Computed values

When HfSi<sub>2</sub>O<sub>6</sub> (C222, No. 21) ((100)-plane biaxial strain: -2.4%, cell clamped out of plane) is calculated with GGA-PBEsol, the E(ε) − E(0) is 14.97 meV atom⁻¹ and the average in-plane stress (tensile positive) is -5.447 GPa.